crystal & symmetry & case & method & remark & result \\
\hline
titanium diselenide & C2/m, #12 & substitutional tantalum impurity at the titanium site (TaTi), substituted fraction x = 1/12 & PET-OMat-S (machine-learned potential) & doubtful: it includes the strain energy of another functional's geometry & substitution energy 0.85 eV \\
CsZnInP2 & C2/m & (110) surface, 11.9 Å film & HISS+SOC & - & electron affinity 2.08 eV \\
SrAg2SeTe & P3m1 & - & revTPSS & doubtful: it includes the strain energy of another functional's geometry & formation energy -0.76 eV per atom \\
Y$_3$Pd$_2$Al$_7$ & R-3m, #166 & - & r2SCAN & - & density of states within about 0.4 eV of the Fermi level 0.447 states/eV per atom \\
TiPd$_2$ & I4/mmm, #139 & substitutional antimony impurity at the palladium site (SbPd), substituted fraction x = 1/18 & PET-OMAD-S (machine-learned potential) & - & substitution energy -0.10 eV \\
NaO$_3$Cl & P2$_1$3, #198 & (110) facet, 9.3 Å thick layer & r2SCAN & - & surface energy 0.32 J/m² \\
BaLaTe$_2$ & P6$_3$/mmc, #194 & neutral missing tellurium atom (VTe), 32-atom supercell & r2SCAN & - & density of states within about 0.4 eV of the Fermi level 0.592 states/eV per atom \\
Sc$_6$AlN$_7$ & C2/m, #12 & - & PBEsol & - & formation energy -1.91 eV per atom \\